Computed values

Crystal; Case; Functional; Remark; Result
adsorbed NH₂NH on Ru(0001) with preadsorbed O at 9.8 atoms/nm²; lateral cell area: 1.02 nm²; rev-vdW-DF2; -; "q_Bader(ads) -0.12 e; change in work function due to adsorption -1.13 eV; highest harmonic vibrational frequency of the adsorbate 3359 cm⁻¹"
HF adsorbed on α-cristobalite SiO2(101) with 4.9 F per nm²; coverage 0.61 per nm², intact; r2SCAN+rVV10; -; "total Bader charge summed over the adsorbate atoms, net of nuclear charge -0.02 e; change in vacuum level on adsorption 0.11 eV"
EtCp adsorbed on Si-terminated CoSi2(111); -; rev-vdW-DF2; -; "q_Bader(ads) -0.68 e; work function change upon adsorption at one adsorbate per 1.12 nm² -0.81 eV; highest harmonic vibrational frequency of the adsorbate 3121 cm⁻¹"
ZnEt2 adsorbed on bare TiN(111), ending in Ti; associative (non-dissociative) adsorption at 0.68 nm⁻²; r2SCAN+rVV10; "the slab's magnetism is unchecked; the slab's magnetism is probably much exaggerated; at best metastable, as a reacted form is lower in r2SCAN+rVV10"; "total Bader charge summed over the adsorbate atoms, net of nuclear charge -2.06 e; adsorbate-induced work function change -0.63 eV; unsigned net spin moment of the adsorbate by Hirshfeld population analysis 0.13 Bohr magnetons"
NEt3 adsorbed on bare β-Mo2N(001); associative (non-dissociative) adsorption at 0.69 nm⁻²; r2SCAN+rVV10; the surface is metastable, as it has a lower form; "total Bader charge summed over the adsorbate atoms, net of nuclear charge -0.06 e; adsorbate-induced work function change -0.89 eV"
cyclo[CH2CHCHCHCHCH] adsorbed on Si-terminated tetragonal WSi2(112); -; rev-vdW-DF2; -; "q_Bader(ads) -1.63 e; work function change upon adsorption at one adsorbate per 1.24 nm² -0.34 eV; highest harmonic vibrational frequency of the adsorbate 3066 cm⁻¹"
W(CO)₆ adsorption complex on clean Rh(111); associative (non-dissociative) adsorption at 1.01 nm⁻²; r2SCAN+rVV10; at best metastable, as a reacted form is lower in r2SCAN+rVV10; "total Bader charge summed over the adsorbate atoms, net of nuclear charge -0.08 e; adsorbate-induced work function change -0.51 eV"
Si(OEt)4 adsorbed on bare rutile TiO2(110); associative (non-dissociative) adsorption at 0.87 nm⁻²; r2SCAN+rVV10; at best metastable, as a reacted form is lower in r2SCAN+rVV10; "total Bader charge summed over the adsorbate atoms, net of nuclear charge 0.10 e; change in vacuum level on adsorption -1.05 eV"
CCHCHC adsorbed on Ir(211); -; rev-vdW-DF2; -; "q_Bader(ads) -0.70 e; work function change upon adsorption at one adsorbate per 1.09 nm² -0.28 eV; highest harmonic vibrational frequency of the adsorbate 3072 cm⁻¹"
SiF₂/RuAl(110) adsorption system with a bare substrate; associative (non-dissociative) adsorption at 1.00 nm⁻²; r2SCAN+rVV10; -; "total Bader charge summed over the adsorbate atoms, net of nuclear charge 0.19 e; adsorbate-induced work function change 0.60 eV"
adsorbed COOH on Mo(110) with preadsorbed Cl at 8.9 atoms/nm²; lateral cell area: 1.12 nm²; rev-vdW-DF2; the layer rearranges into a higher form than its reference, and a lower one may exist; "q_Bader(ads) -0.73 e; change in work function due to adsorption 0.00 eV; highest harmonic vibrational frequency of the adsorbate 3530 cm⁻¹"
atomic F adsorbed on amorphous Al2O3 with 7.2 F per nm²; 0.90/nm² coverage; r2SCAN+rVV10; "one small patch, and a learned potential made the glass; the surface is metastable, as it has a lower form; a bond of the surface opens"; "total Bader charge summed over the adsorbate atoms, net of nuclear charge -0.89 e; change in vacuum level on adsorption -0.30 eV; unsigned net spin moment of the adsorbate by Hirshfeld population analysis 0.00 Bohr magnetons"